r²SCAN predicts that CaGd5Y2N8 (space group I4/mmm) has a largest atomic moment of 6.90 μB, a magnetisation of 1.64 T, a size of the spin polarisation at Fermi level of 100 % and a lead of parallel spins over the best other order of 23 meV per magnetic atom. r2SCAN+U predicts that Ca2Cu6Pt7AuO24 (space group P-1, No. 2) has an energy above competing phases of 57 meV/atom. r2SCAN+U predicts that the potassium manganese fluoride KMn2F5 (space group Cmmm, No. 65) has a magnetic moment of 0.00 μB/atom. HSE06+D3 gives Cs4Na3CaBiTe3 (space group C2/m, No. 12) a volume of 38.5 Å³/atom. r²SCAN predicts that the (010) surface of CrTiO5 (space group Cc) (no spin) has a surface energy of 0.60 J/m2. r2SCAN+rVV10 gives Rb3TeF (space group Pm-3m, No. 221) a bulk modulus of 23 GPa. r²SCAN gives NiRhGa2 (space group Fm-3m) a volume of 12.9 Å³/atom. r²SCAN predicts that NaY2OF5 (space group P3m1, No. 156) has a bulk modulus of 73 GPa.